* reaction Zn(iPr-amd)(C2H5)* → Zn(iPr-amd)* + C2H5* on Co(0001), iPr-amd: N,N'-diisopropylacetamidinate: r2SCAN+rVV10//rev-vdW-DF2 (remark: this method puts whole depositions too far uphill) reaction energy (each species adsorbed separately) -0.36 eV
* rhombohedral TiBaO3 (R3m), Cr_i: hybrid DFT (HSE06) (remark: a lower state may be missing; a further charge may be stable; this method missed its lab check) lowest stable charge 0.00 e
* HfC (Fm-3m), Sn migration by the vacancy mechanism, on C's site, paired with a vacancy of C: PBEsol on r2SCAN geometries (remark: not checked against measurements; activation energies built on it missed their lab check) migration barrier (in all three dimensions) 3.47 eV, top of the highest hop in which the guest moves (above the lowest guest-vacancy pair) 2.70 eV
* O-site F dopant in amorphous InGaZnO (In/Ga/Zn = 2/1/1), O site originally coordinated by two Ga (1.86, 1.88 Å), Zn (2.10 Å) and In (2.14 Å), E_F at the CBM, referenced to ½F2 and ½O2: DD-PBE0 (remark: a learned potential made the glass; not checked against measurements; one site in one model; includes a lasting rearrangement of the glass) formation energy (charge +1) 0.08 eV
* gaseous ScH(OiPr)2, name: hydridodiisopropoxoscandium: ωB97X-D3(BJ) Sc-H distance (center to ligand) 1.861 Å, Sc-O distance (center to ligand) 1.859 Å, H-Sc-O angle 119 degrees, O-Sc-O angle 122 degrees
* tetragonal HfSiO4 (I41/amd), Ti_Hf–H_i, charge 0, spin 1/2, about C1 symmetry, nucleus: Ti with 8 O at 2.03 to 2.33 Å, part of the defect and with the most spin: r2SCAN on HSE06 geometries (remark: not checked against measurements) quadrupole coupling eQVzz/h of ⁴⁷Ti 67.5 MHz
* hydroxylated (1-102)-oriented α-Al2O3 slab with 4.1 singly coordinated and 4.1 bridging OH groups per nm², O atom (in C5H7O2; bonded to C, and to Al of the surface; accepting an H bond from O; O-C 1.28 Å, O-surface Al 1.86 Å) of reacted acetylacetone (enol) (split into C5H7O2 (on Al) and H (on O)), adsorbate coverage of 0.82 per nm²: HSE06 ΔSCF on r2SCAN+rVV10 geometries (remark: not checked against measurements; other products may be lower) core-level O 1s binding-energy shift (relative to O bonded to C in gaseous Hacac) -0.30 eV
* GaEt3 adsorbed on bare MgO(100), coverage 0.71 × 10¹⁴ cm⁻², molecular state: RPBE-D3//r2SCAN+rVV10 (remark: not checked against measurements) adsorption energy (negative if bound) -1.57 eV
* missing O atom near the interface of a HfO2 film on Si(001), 1.0 Å into the amorphous HfO2 from interface 2, the lower (001) face of Si against HfO2, total charge 0, reaction: the O vacancy + H2 → 2 H on its cations: DFT (r2SCAN) (remark: one path at one site in one model; the H2 is bound to the site; may include a change elsewhere in the stack; only H's modes are counted; not checked against measurements) zero-point correction to the forward barrier (with hydrogen) -0.095 eV, zero-point correction to the forward barrier (with deuterium) -0.067 eV, zero-point correction to the reverse barrier (with hydrogen) -0.069 eV, zero-point correction to the reverse barrier (with deuterium) -0.049 eV, zero-point correction to the reaction energy (with hydrogen) -0.027 eV, zero-point correction to the reaction energy (with deuterium) -0.019 eV
* RuTi (Pm-3m), Ge migration by the vacancy mechanism, on Ti's site, paired with a vacancy of Ti: DFT (r2SCAN) (remark: not checked against measurements) solute-vacancy binding energy (positive if they attract) 0.04 eV
* amorphous In-Ga-O with In:Ga = 1:2, O atom (bonded to 3 In and 1 Ga at 1.93 to 2.37 Å), pristine, quenched model 4: DFT (r2SCAN) (remark: such values missed their lab check; a learned potential made the glass) quadrupole coupling C_Q of ¹⁷O 2.56 MHz, field-gradient asymmetry η 0.78
* amorphous In-Zn-O with In:Zn = 1:2, O atom (bonded to 4 Zn; 3.57 Å from the defect) at interstitial H (charge -1; as a hydroxyl; nearest metals Zn at 2.7 Å, In at 2.7 Å, Zn at 2.8 Å, Zn at 3.1 Å and Zn at 3.1 Å): DFT (r2SCAN) (remark: not checked against measurements; a learned potential made the glass; it may ionize in a larger cell; metals trap two of the electrons, and in HSE06 such forms are almost never as stable as charge +1; includes a lasting rearrangement of the glass; without the cell's charged background, about 0.2 eV higher per unit of positive charge; with the core hole its sign may differ) initial-state O 1s binding-energy shift (relative to its element's mean in the defect-free film) -0.43 eV, initial-state O 1s binding-energy shift (relative to the same atom without the defect) -0.05 eV
* ordered Hf0.5Zr0.5O2 (Pc), La_Zr–H_i, polar orthorhombic phase, Hf and Zr in alternate (001) planes, charge +1, spin 1/2, about C1 symmetry, nucleus: H with 1 O at 0.97 Å, 1 Hf at 2.40 Å, 1 Zr at 2.48 Å and 1 La at 2.92 Å, part of the defect, 5.01 Å from the atom with the most spin: DD-PBE0 on HSE06 geometries (remark: a lower, rearranged state exists) isotropic ¹H hyperfine coupling a 0.01 MHz, axial ¹H hyperfine coupling b (A∥ = a + 2b) 0.51 MHz, net spin on the atom (in its Voronoi cell) 0.000 electrons
* wurtzite GaN (P63mc), Be on Ga's site next to Mn on Ga's site, charge +1, spin 1, about Cs symmetry, nucleus: Ga with 4 N at 1.93 to 2.03 Å, 3.22 Å from the atom with the most spin, mean of 2 alike: hybrid DFT (HSE06) (remark: the isotropic part lacks core polarization) isotropic ⁶⁹Ga hyperfine coupling a 22.7 MHz, axial ⁶⁹Ga hyperfine coupling b (A∥ = a + 2b) 1.38 MHz
* aqueous cleavage of the Si-O bond of SiH-O at a corner of the cage Si4O6, whose other corners bear H (a cluster model of hydrogen silsesquioxane) by F⁻, 3 additional explicit water molecules, 1 M etchant, associative mechanism: ωB97M-V/SMD//B3LYP-D4 (remark: this method missed its lab check; the change with temperature is unreliable; rough, as its top isn't a saddle) Gibbs energy barrier at 80 °C (largest rise from the reactants or any minimum reached first) 49.3 kJ/mol, log10 of the Eyring rate per bond in s⁻¹ (80 °C, 1 mol/L of etchant) 5.6
* gaseous LiI, name: lithium iodide: binary-encounter-Bethe (BEB) theory on G0W0 levels//ωB97X-D3(BJ) (remark: not checked against measurements) total electron-impact ionization cross section at 10 eV 1.06 Å², total electron-impact ionization cross section at 12 eV 2.75 Å², total electron-impact ionization cross section at 15 eV 4.76 Å², total electron-impact ionization cross section at 20 eV 6.89 Å², total electron-impact ionization cross section at 30 eV 8.90 Å², total electron-impact ionization cross section at 50 eV 9.38 Å²
* short-circuited Ir(111)/Hf0.5Zr0.5O2(111)/Ir(111) capacitor with the film in the ferroelectric Pca2_1 phase, 6 cation planes thick, ordered alloy, fcc Ir strained to fit the film, abrupt single-domain model, polarization counted from cubic fluorite, with 1 O removed for each outermost cation at its top interface, at the bottom electrode: RPBE on r2SCAN+rVV10 geometries (remark: the same calculation in r2SCAN+rVV10 missed its lab check; includes any change in the interface's bonding) change in the electron barrier on polarization switching (pointing away from the electrode minus toward it) -0.19 eV
* O_i point defect near the interface of a-ZrO2 on a-Al2O3, 4.3 Å from interface 1 on the a-ZrO2 side, q = +2: 1 O + 2 Zr neighbours, q = -2: 3 Zr neighbours: hybrid DFT (HSE06) (remark: one site in one model; its depth differs with its charge; this method missed its lab check) effective correlation energy U (charge 0) 1.60 eV, effective correlation energy U (charge -1) -1.07 eV
* 4H-SiC (P63mc), Al_Si–F_i, at a hexagonal (h) Si lattice site, total spin moment 1 μB in the -1 charge state and 0 μB in the -2 charge state: DD-r2SCAN (remark: one charge is never the lowest (negative U); the pair isn't bound at some charges; from an extrapolated curve; such values missed their lab check) relaxation energy (charge -1, from the geometry of charge -2) 0.72 eV, Huang Rhys factor (charge -1, from the geometry of charge -2) 18
* amorphous Ga-Zn oxide (Ga:Zn = 2:1), Ga atom (bonded to 4 O; 2.52 Å from the defect) at an O vacancy holding one H (charge +1; as H on metal; the missing O was bonded to 2 Ga and 1 Zn; nearest metals Ga at 1.7 Å, Zn at 2.0 Å, Ga at 2.5 Å, Zn at 2.9 Å and Ga at 3.1 Å): DFT (r2SCAN) (remark: not checked against measurements; a learned potential made the glass; includes a lasting rearrangement of the glass; without the cell's charged background, about 0.2 eV higher per unit of positive charge; with the core hole its sign may differ) initial-state Ga 1s binding-energy shift (relative to its element's mean in the defect-free film) 0.23 eV, initial-state Ga 1s binding-energy shift (relative to the same atom without the defect) -0.11 eV
* reaction Rh(EtCp)(cod)* + O* → Rh(cyclo[CCH2CH2CHCHCH2CH2CH])(EtCp)* + OH* on Rh(100), cod: 1,5-cyclooctadiene: harmonic transition-state theory on rev-vdW-DF2 (remark: this method missed its lab check on barriers; an adsorbed state has a lower form, perhaps behind a barrier) log10 of the forward rate constant in s⁻¹ (200 °C, per site at unit coverages) 1.0, log10 of the forward rate constant in s⁻¹ (300 °C, per site at unit coverages) 3.0, log10 of the forward rate constant in s⁻¹ (400 °C, per site at unit coverages) 4.4
* a-GeS2, one HF molecule, at the limiting aperture of a single model cell, centered 2.37 Å from the closest atom of the undeformed glass, with a nearest contact of 2.02 Å from diffusant H to network S: transition-state theory on r2SCAN+rVV10 (remark: not checked against measurements; a learned potential made the glass; uncertain by an order of magnitude or more; a real film may be far more permeable) log10 of the permeability in mol/(m s Pa) (that cell's, dilute gas, 200 °C) -14.0, log10 of the permeability in mol/(m s Pa) (that cell's, dilute gas, 400 °C) -14.2
* carbon on oxygen's site with extra fluorine near the interface of amorphous SiO2 on amorphous InGaZnO4, model 2, distance from interface 1 into the amorphous InGaZnO4: 3.7 Å: HISS (remark: one site in one model; includes a wider rearrangement of the stack; an unsure charge correction; not checked against measurements) passivation reaction energy (negative if exothermic) exchanging atoms with F2 molecules (Fermi level at mid-gap of amorphous InGaZnO4) -3.29 eV, passivation reaction energy (negative if exothermic) from HF, releasing 1/2 H2 (Fermi level at mid-gap of amorphous InGaZnO4) -0.25 eV
* rhombohedral ordered PbZr0.5Ti0.5O3 (R3m), Co_Ti, chemical potentials referenced to the elemental phases: rev-vdW-DF2 with HSE06 band edges (remark: not checked against measurements) formation energy with Fermi level in mid gap 6.62 eV, most stable charge with Fermi level in mid gap -1 e
* solid V2(OiPr)8, molecular crystal, space group P-1, Z = 1 in the primitive cell: rev-vdW-DF2 mean V-O bond length 1.895 Å, mean bridged V-V distance 3.205 Å, shortest intermolecular H-H contact 2.13 Å, shortest intermolecular C-H contact 2.89 Å, shortest intermolecular C-C contact 3.61 Å
* P-4m2 GaAlAs2 doped with 1.4×10²¹ cm⁻³ Si (6.25% of the As sites), non-SOC calculation, ordered alloy host at its undoped r2SCAN lattice constants, periodic neutral impurity array: TASK on r2SCAN geometries (remark: not checked against measurements) number of free holes per dopant 1
* gas-phase reaction [In(OMe)]2 → 2 In(OMe): a collision-limit estimate on ωB97M-V//PBE0-D3(BJ) (remark: not checked against measurements) log10 of an upper bound on the high-pressure rate constant in s⁻¹ (200 °C) 1.2
* the reaction NbBr5* → NbBr4* + Br* on Si-terminated NbSi2(10-12) precovered with 7.8 Cl per nm², 1.53 nm² cell: rev-vdW-DF2 (remark: the layer has a lower arrangement that the search missed; the surface itself rearranges; the layer rearranges into a higher form than its reference, and a lower one may exist) Nb-Br distance in the transition state (breaking bond) 3.86 Å, magnitude of the transition state's imaginary frequency (rigid slab) 13 cm-1, net Bader charge on the adsorbate in the transition state -0.33 e, zero-point correction to the forward barrier -0.01 eV
* O vacancy near the SiO2/4H-SiC interface on the polar basal-plane faces, 1.2 Å into the amorphous SiO2 from interface 2, the C face, (000-1), of 4H-SiC against SiO2, total charge 0, reaction: Si-Si + H2O → Si-OH + H-Si: HISS (remark: one path at one site in one model; not checked against measurements) energy of the initial state relative to the neutral site alone and H2O in the gas -0.37 eV, energy of the final state relative to the neutral site alone and H2O in the gas -2.90 eV
* LaLuO3 in its perovskite form, (111)-oriented film under +2% biaxial strain, space group P21/c, pseudocubic setting with a ≤ b ≤ c: PBEsol on r2SCAN+rVV10 geometries (remark: not checked against measurements) mean Born effective charge of O along a -2.71 e, mean Born effective charge of O along b -2.71 e, mean Born effective charge of O along c -2.52 e
* 6-layer WSe2 slab in AbA CaC AbA BcB AbA BcB registry, stacking order: bottom → top, anions: uppercase: rev-vdW-DF2 (remark: not checked against measurements) lattice constant (fixed at the lone layer's) 3.299 Å, electrostatic potential step (vacuum above minus below) -53.3 mV, out-of-plane 2D polarization (positive upward) -0.472 pC/m
* gas-phase dissociation Ru(NH2)(hfac)(CO)2 → Ru(hfac)(CO)2 + NH2, hfac: hexafluoroacetylacetonato: PBE0-D3(BJ)//ωB97X-D3(BJ) (remark: not checked against measurements) bond dissociation energy at 0 K 2.12 eV